When the calcium magnesium arsenide Ca₂MgAs₂ (No. 36) is calculated with r2SCAN+rVV10, the spontaneous polarization is 13.2 μC cm⁻², the barrier height for polarisation switching, upper bound is 71.4 meV/atom, the polar double-well depth (upper bound) is 71.4 meV/atom, the ideal polarisation reversal field (upper limit) is 63.3 MV/cm and the energy difference ΔE (non-polar reference minus polar structure) is 71.4 meV/atom.
We ran r2SCAN+U on the bismuth zinc manganese oxide Bi₂ZnMnO₆ (No. 146) and found that its spontaneous polarization is 90.2 μC cm⁻², its barrier height for polarisation switching, upper bound is 49.0 meV/atom, its polar double-well depth (upper bound) is 11.5 meV/atom, its ideal polarisation reversal field (upper limit) is 27.9 MV/cm and its energy difference ΔE (non-polar reference minus polar structure) is 11.5 meV/atom.
When the manganese iron niobium oxide Mn₂FeNbO₆ (No. 146) is calculated with r2SCAN+U, the spontaneous polarization is 83.1 μC cm⁻², the barrier height for polarisation switching, upper bound is 30.0 meV/atom, the polar double-well depth (upper bound) is 30.0 meV/atom, the ideal polarisation reversal field (upper limit) is 13.5 MV/cm and the energy difference ΔE (non-polar reference minus polar structure) is 30.0 meV/atom.
We ran r2SCAN+U on NiVO3 (P-1) and found that its spontaneous polarization is 0.0 μC cm⁻².
We ran r2SCAN+U on the barium titanium oxide BaTi₈O₁₆ (No. 15) and found that its spontaneous polarization is 0.0 μC cm⁻².
We ran r2SCAN+rVV10 on WMoSe₂S₂ (No. 164) and found that its spontaneous polarization is 0.0 μC cm⁻².
We ran r2SCAN+rVV10 on GeTaF₇ (No. 4) and found that its spontaneous polarization is 22.0 μC cm⁻², its barrier height for polarisation switching, upper bound is 4.6 meV/atom, its polar double-well depth (upper bound) is 4.6 meV/atom, its ideal polarisation reversal field (upper limit) is 3.9 MV/cm and its energy difference ΔE (non-polar reference minus polar structure) is 4.6 meV/atom.
We ran r²SCAN on δ-Gd₂Si₂O₇ (No. 62) and found that its spontaneous polarization is 0.0 μC cm⁻².